Calculated properties

Task: estimate the r²SCAN+rVV10 result for Cu$_{2}$BaSiSe$_{3}$S (P1).
Answer: elastic stiffness constant C$_{45}$ -0.5 GPa, elastic stiffness constant C$_{46}$ -0.8 GPa and elastic stiffness constant C$_{56}$ 7.9 GPa

Q: What does r2SCAN give for CsSiF5 (Imm2)?
A: The electron DOS mass m$_{de}$ is 0.60 m_0, the effective density of states in the conduction band at 300 K is 1.2e+19 cm^-3, the E$_{CB2}$ − E$_{CB1}$ is 2.42 eV, the hole density-of-states effective mass is 46 m_0, the effective density of states for holes at T = 300 K is 7.8e+21 cm^-3 and the splitting of the top two valence bands is 0.24 eV.

Task: estimate the r2SCAN result for IrNi$_{3}$Mg$_{2}$ (P6$_{3}$/mmc).
Answer: reflectivity for light of wavelength 450 nm 56 %, reflectivity for light of wavelength 550 nm 59 %, reflectivity for light of wavelength 633 nm 62 % and reflectivity for light of wavelength 650 nm 62 %

Q: What does r²SCAN+U give for Y2Fe2O7 (Fd-3m)?
A: The average Y Bader charge is 2.26 e, the average Fe Bader charge is 2.00 e and the average O Bader charge is -1.22 e.

Task: estimate the r²SCAN+U result for CsFeMoF6 (Imma).
Answer: computed E$_{g}$^dir 2.97 eV

Task: estimate the r2SCAN result for CuCoZr (Cmcm).
Answer: EFG tensor eigenvalue V$_{zz}$ for Zr 3.79 ×10²¹ V/m², η$_{Q}$(Zr) 0.31, magnitude of C$_{Q}$(Zr) 16.1 MHz, frequency of the uppermost Zr NQR line 4.74 MHz, EFG tensor eigenvalue V$_{zz}$ for Co -1.62 ×10²¹ V/m² and η$_{Q}$(Co) 0.50

Task: estimate the r2SCAN result for MnTi4S8 (C2/m).
Answer: average Mn Bader charge 1.32 e, average Ti Bader charge 1.80 e and average S Bader charge -1.06 e

Q: What does r2SCAN give for AlAuAgMg (F-43m)?
A: The total DOS at the Fermi energy calculated with SOC is 0.22 per eV per atom.

Task: estimate the r2SCAN result for PtIrHf$_{2}$ (Cmcm).
Answer: ΔE$_{f}$ -1.07 eV/atom

Q: What does r2SCAN give for Ti6SnBi (Pm-3)?
A: The 3d orbital population per Ti atom (occupied states) is 3.0, the band center ε_3d − E$_{F}$ of occupied Ti states is -1.34 eV, the 5s orbital population per Sn atom (occupied states) is 1.3, the band center ε_5s − E$_{F}$ of occupied Sn states is -8.43 eV, the 5p orbital population per Sn atom (occupied states) is 3.4 and the band center ε_5p − E$_{F}$ of occupied Sn states is -3.10 eV.

Q: What does r²SCAN+rVV10 give for K4PtP2S8 (P-1)?
A: The P–S nearest-neighbor distance is 2.01 angstrom, the Pt–S nearest-neighbor distance is 2.34 angstrom and the K–S nearest-neighbor distance is 3.08 angstrom.

Task: estimate the r²SCAN shifted to the HSE06 gap result for CaH4As2O8 (P-1).
Answer: zero-frequency electronic refractive index 1.65, ion-clamped dielectric constant 2.74, optical constant n at 589 nm 1.67, long-wavelength birefringence 0.052, birefringence Δn at 589 nm 0.053 and V$_{d}$ 60

Q: What does r²SCAN+rVV10 give for Cs5IBr4 (Immm)?
A: The atomic volume is 49.0 Å3/atom.

Task: estimate the r²SCAN+U shifted to the HSE06 gap result for MnSbPoO6 (Cc).
Answer: computed onset energy in excess of the band gap E$_{g}$ 0.14 eV, lowest photon energy with direct absorption coefficient α$_{dir}$ ≥ 10 μm⁻¹ 2.86 eV, direct contribution to the absorption coefficient at 589 nm 0.00 per μm and maximum theoretical PV efficiency for a 0.5-micrometer-thick absorber (direct absorption only) 7.3 %

Task: estimate the r²SCAN shifted to the HSE06 gap result for GaAg$_{2}$CaF$_{8}$ (P2/m).
Answer: zero-frequency electronic refractive index 2.09, ion-clamped dielectric constant 4.37, optical constant n at 589 nm 1.40, long-wavelength birefringence 1.321, birefringence Δn at 589 nm 0.761 and lowest photon energy with direct absorption coefficient α$_{dir}$ ≥ 1 μm⁻¹ 0.97 eV

Task: estimate the r2SCAN result for cadmium diphosphide (Pna2$_{1}$).
Answer: average Bader volume of Cd 22.9 Å^3 and average Bader volume of P 23.6 Å^3